Simulation summary

crystal & space group & theory & result \\
\hline
CaGe2Pd5 & Immm & r²SCAN & interband contribution to ε2 at 3 eV 9.2; interband contribution to ε2 at 5 eV 5.1 \\
CuPdYZn & R3m & r²SCAN & interband contribution to ε2 at 3 eV 8.6; interband contribution to ε2 at 5 eV 5.8 \\
V2Rh9Ir & P4/mmm & r²SCAN & interband contribution to ε2 at 3 eV 20; interband contribution to ε2 at 5 eV 5.0 \\
Mg3Ru2 & P4132 & r²SCAN & interband contribution to ε2 at 0.5 eV 52; interband contribution to ε2 at 0.75 eV 39; interband contribution to ε2 at 1 eV 34; interband contribution to ε2 at 1.25 eV 31; interband contribution to ε2 at 1.5 eV 29; interband contribution to ε2 at 2 eV 28 \\
AlAu6Mn & I4/mmm & r²SCAN & interband contribution to ε2 at 3 eV 9.4; interband contribution to ε2 at 5 eV 5.4 \\
Mg4PdCu3 & P4/mmm & r²SCAN & interband contribution to ε2 at 0.5 eV 49; interband contribution to ε2 at 0.75 eV 40; interband contribution to ε2 at 1 eV 12; interband contribution to ε2 at 1.25 eV 6.8; interband contribution to ε2 at 1.5 eV 7.1; interband contribution to ε2 at 2 eV 11 \\
Al3Ca2Ga5 & P-4m2 & r²SCAN & interband contribution to ε2 at 0.5 eV 34; interband contribution to ε2 at 0.75 eV 19; interband contribution to ε2 at 1 eV 18; interband contribution to ε2 at 1.25 eV 19; interband contribution to ε2 at 1.5 eV 24; interband contribution to ε2 at 2 eV 35 \\
AlP2Sc6Se3 & C2/m & r²SCAN & interband contribution to ε2 at 3 eV 8.0; interband contribution to ε2 at 5 eV 8.4 \\